Simulation summary

Within r²SCAN+rVV10, intermetallic Mg₁₀PtBi₄ (No. 87) is found to have a compression modulus of 43 GPa.
potassium silver chromium oxide (K₃AgCr₂O₈) (No. 164) was studied in HSE06, where its calculated bandgap energy equals 3.67 eV.